First-principles data

1. MnIr3 intermetallic (P63/mmc): r2SCAN D_calc 18.88 g/cm3, energy relative to competing phases 53 meV per atom, atomisation energy per atom 6.35 eV/atom, N(E_F) 0.95 per eV per atom
2. silver mercury tin selenide Ag2HgSnSe4 (I222): HSE06 computed direct gap E_g^dir 1.26 eV
3. thallium bismuth bromide TlBi2Br7 (P-1): HSEsol volume per atom 34 Å3/atom
4. rubidium mercury sulfide Rb2Hg3S4 (Ibam): r2SCAN D_calc 5.89 g/cm3, energy relative to competing phases -43 meV per atom, atomisation energy per atom 2.34 eV/atom